Calculated properties

- interstitial H at the coincidence interface of IrAl(110) with O-terminated α-quartz SiO2(0001), most stable interstitial site, one solute atom per 1.27 nm², matched at 10:6 surface cells, rotated by 0°, SiO2 strained by 1.4% and -0.6%: DFT-r2SCAN (remark: not checked against measurements; an idealized interface, with no sites tried inside the SiO2; the partner has distorted; the host has moments that may be an artifact) segregation energy relative to an interstitial site in bulk IrAl (negative = favourable) -2.73 eV
- bare Al(111), O atom (bonded to C and Al, and to Al of the surface) of intact adsorbed AlMe2(OiPr), coverage 0.91 per nm²: r²SCAN ΔSCF on r²SCAN+rVV10 geometries (remark: its lab check passed, but had no case like this) BE(O 1s) relative to the Fermi edge with single-line experimental calibration 532.20 eV
- the reaction 1/2 W(s) + SiH4(g) → 1/2 WSi2(s) + 2 H2(g): rev-vdW-DF2 (remark: not checked against measurements) ZPE-uncorrected reaction energy (electronic energies only) -0.68 eV, Gibbs reaction energy at 200 °C, all gases at 1 bar each -1.17 eV, Gibbs reaction energy at 300 °C, all gases at 1 bar each -1.27 eV, Gibbs reaction energy at 400 °C, all gases at 1 bar each -1.36 eV
- Mg-doped tetragonal (P42/nmc) HfO2 with Mg on 6.25% of cation sites and compensating vacancies on 3.12% of O sites, clamped to the polar phase's (111) plane at -2% biaxial strain, in its own lowest orientation, one quasi-random Hf30Mg2O62 cell: r²SCAN+rVV10 (remark: the tetragonal cell is distorted, and is tetragonal only on average) effective coordination number of magnesium 4.9, average bond length of Mg 2.065 Å, effective coordination number of hafnium 6.4, average bond length of Hf 2.121 Å, effective coordination number of oxygen 3.3, average bond length of O 2.119 Å